DFT results

Task: estimate the a collision-limit estimate on CCSD(T)//PBE0-D3(BJ) with Lindemann falloff result for the gas-phase reaction HfCpCl3 → HfCl3 + Cp (remark: not checked against measurements).
Answer: common logarithm of an upper bound to k in s⁻¹ at 300 °C, N$_2$ bath gas at 100 Pa -19.1

Task: estimate the a collision-limit estimate on ωB97M-V//PBE0-D3(BJ) with Lindemann falloff result for the gas-phase reaction Ru(EtCp)(dmpd) → Ru(EtCp) + dmpd (dmpd: 2,4-dimethylpentadienyl) (remark: not checked against measurements; unsure, as CCSD(T) disagrees).
Answer: common logarithm of an upper bound to k in s⁻¹ at 300 °C, N$_2$ bath gas at 100 Pa -24.2

Q: What does a collision-limit estimate on ωB97M-V//PBE0-D3(BJ) with Lindemann falloff give for the gas-phase reaction WF3 → WF2 + F (remark: not checked against measurements; spin-orbit coupling is treated only roughly; a ground state's spin is unsure)?
A: The common logarithm of an upper bound to k in s⁻¹ at 300 °C, N$_2$ bath gas at 100 Pa is -32.8.

Q: What does a collision-limit estimate on r2SCAN-D4//PBE0-D3(BJ) with Lindemann falloff give for the gas-phase reaction CH3CH(CH3)NHCCH → CH3CHNHCCH + CH3 (remark: not checked against measurements)?
A: The common logarithm of an upper bound to k in s⁻¹ at 300 °C, N$_2$ bath gas at 100 Pa is -8.8.

Q: What does transition-state theory on ωB97M-V//PBE0-D3(BJ) with Lindemann falloff give for the gas-phase reaction Al(EtCp)(CH3)2 → Al(CH3)3 + cyclo[C(CH2)CHCHCHCH] (remark: this method missed its lab check on main-group rates; a bond opens before this saddle, over an unknown barrier)?
A: The common logarithm of an upper bound to k in s⁻¹ at 300 °C, N$_2$ bath gas at 100 Pa is -5.7.

Q: What does a collision-limit estimate on CCSD(T)//PBE0-D3(BJ) with Lindemann falloff give for the gas-phase reaction BHBr2 → BBr2 + H (remark: not checked against measurements)?
A: The common logarithm of an upper bound to k in s⁻¹ at 300 °C, N$_2$ bath gas at 100 Pa is -26.5.

Task: estimate the a collision-limit estimate on CCSD(T)//PBE0-D3(BJ) with Lindemann falloff result for the gas-phase reaction Ru(EtCp)2 → Ru(EtCp) + EtCp (remark: not checked against measurements).
Answer: common logarithm of an upper bound to k in s⁻¹ at 300 °C, N$_2$ bath gas at 100 Pa -33.5

Task: estimate the a collision-limit estimate on CCSD(T)//PBE0-D3(BJ) with Lindemann falloff result for the gas-phase reaction Al(EtCp)Cl2 → Al(EtCp)Cl + Cl (remark: not checked against measurements).
Answer: common logarithm of an upper bound to k in s⁻¹ at 300 °C, N$_2$ bath gas at 100 Pa -25.7

Q: What does a collision-limit estimate on ωB97M-V//PBE0-D3(BJ) with Lindemann falloff give for the gas-phase reaction CHCCHO → CHCCO + H (remark: not checked against measurements)?
A: The common logarithm of an upper bound to k in s⁻¹ at 300 °C, N$_2$ bath gas at 100 Pa is -17.9.

Task: estimate the transition-state theory on CCSD(T)//PBE0-D3(BJ) with Lindemann falloff result for the gas-phase reaction Pt(CH2CHCH2)2 → PtH(CH2CHCH2) + CH2CCH2 (remark: the same calculation in ωB97M-V missed its lab check on main-group rates; the saddle lies below the separated products; a bond opens before this saddle, over an unknown barrier).
Answer: common logarithm of an upper bound to k in s⁻¹ at 300 °C, N$_2$ bath gas at 100 Pa -4.7

Task: estimate the transition-state theory on CCSD(T)//ωB97M-V with Lindemann falloff result for the gas-phase reaction Si3H8 → Si2H6 + SiH2 (remark: the same calculation in ωB97M-V missed its lab check on main-group rates; the saddle lies below the separated products).
Answer: common logarithm of an upper bound to k in s⁻¹ at 300 °C, N$_2$ bath gas at 100 Pa -3.5

Task: estimate the transition-state theory on r2SCAN-D4//PBE0-D3(BJ) with Lindemann falloff result for the gas-phase reaction Ru(C2H5)Cp(CO)2 → RuHCp(CO)2 + C2H4 (remark: the same calculation in ωB97M-V missed its lab check on main-group rates; a bond opens before this saddle, over an unknown barrier).
Answer: common logarithm of an upper bound to k in s⁻¹ at 300 °C, N$_2$ bath gas at 100 Pa -4.5